We ran PBEsol ΔSCF on r2SCAN+rVV10 geometries on a surface Cu atom (bonded to 9 Cu, and to C of the adsorbate; 0.1 Å above the adsorbate-free surface's top heavy atom; one of 6 alike) beside the adsorbed product of the step Co(C5H5)(CO)* → Co(C5H5)* + CO* (earlier: CoCp(CO)2 dissociates at its bond to CO) on bare Cu(111) (coverage 1.14 per nm²) (remark: its lab check passed, but had no case like this; may be in another magnetic state; the product may have lower forms) and found that its core-level Cu 2p3/2 binding energy (from the Fermi level, calibrated to one measured line) is 933.01 eV and its core-level Cu 2p3/2 binding-energy shift (relative to the substrate's own line) is 0.20 eV.
We ran HSE06 ΔSCF on r2SCAN+rVV10 geometries on a surface Cu atom (bonded to O; 1.0 Å below the adsorbate-free surface's top heavy atom; one of 3 alike) beside reacted SiH2(NHtBu)2 (split into C8H21N2Si (on Cu and O) and OH (with O from the slab, with no bond to the surface)) on pristine Cu$_{2}$O(111) (0.81 nm⁻² coverage) (remark: its lab check passed, but had no case like this; another termination may be more stable; the surface is metastable, as it has a lower form; includes a rearrangement of the slab; its calibration, in a metal, may not carry over; other products may be lower; less sure for a transition metal in a compound) and found that its core-level Cu 2p3/2 binding energy (from the vacuum level of the adsorbate-free surface, calibrated to one measured line) is 937.69 eV.